Calculated properties

DD-RSH-CAM predicts that carbon-site niobium (Nb_C) in zincblende CSi has a shortest Nb–C separation, defect charge +3 of 2.11 Å, a Nb displacement from the ideal lattice site, charge state +3 of 1.35 Å, a shortest Nb–C separation, defect charge +2 of 2.25 Å, a Nb displacement from the ideal lattice site, charge state +2 of 1.13 Å, a shortest Nb–Si separation, defect charge +1 of 2.29 Å and a Nb displacement from the ideal lattice site, charge state +1 of 0.98 Å.